Simulation summary

underdense amorphous InGaZnO4 of density 5.24 g/cm³, Ga atom (neighbours O at 1.83, 1.84 and 1.86 Å; H at 1.63 Å; nearest metal Zn at 3.10 Å; 1.63 Å from the defect) at an O vacancy holding one H (charge -1; as H on metal; the missing O was bonded to 1 In, 1 Ga and 1 Zn; nearest metals Zn at 1.6 Å, Ga at 2.1 Å, In at 2.7 Å, In at 3.6 Å and In at 3.7 Å) by r2SCAN ΔSCF (remark: not checked against measurements; a learned potential made the glass; metals trap two of the electrons, and in HSE06 such forms are almost never as stable as charge +1; includes a lasting rearrangement of the glass; without the cell's charged background, about 0.2 eV higher per unit of positive charge) => core-level Ga 2p binding-energy shift (relative to its element's mean in the defect-free film) 0.53 eV